First-principles data

| crystal | case | theory | remark | activation energy from the adsorbed state [eV] | barrier height relative to the separated reactants [eV] | reverse activation energy relative to the adsorbed products [eV] |
|---|---|---|---|---|---|---|
| (101)-oriented α-cristobalite SiO2 with 4.9 single surface silanol groups per square nanometer | etch step (*O)3Si(SH) + HF(g) → (*O)3SiF + H2S(g) (HF replacing SH), 1.63 nm² slab model | HSE06-D3(BJ)//r2SCAN+rVV10 with a CCSD(T) cluster correction | r2SCAN+rVV10 missed its lab check on barriers | 1.67 | 1.26 | 2.29 |